PBEsol gives wurtzite GaN with Zn on 16.7% of the cation sites and Hf on 16.7% of the cation sites ((0001) film at +2% biaxial strain, one quasi-random Ga32Zn8Hf8N48 cell, single domain) (remark: not checked against measurements) a piezoelectric constant e33 of 2.27 C m⁻², a piezoelectric constant e31 of -0.33 C m⁻², a piezoelectric constant e15 of -0.16 C m⁻² and an effective thin-film piezoelectric coefficient e31,f of -1.40 C m⁻².
PBEsol gives polar o-ZrO2 with 3.12% of the cations replaced by Ba and 1.56% of the O sites left vacant as compensation ((001) film at +2% biaxial strain, one quasi-random Zr31BaO63 cell, single domain, axis 1 the long one and 3 along the polarization as counted from fluorite) (remark: not checked against measurements) a piezoelectric constant e33 of -2.11 C m⁻², a piezoelectric constant e31 of -2.91 C m⁻², a piezoelectric constant e32 of -2.32 C m⁻², a piezoelectric constant e15 of -0.60 C m⁻² and a piezoelectric constant e24 of 0.50 C m⁻².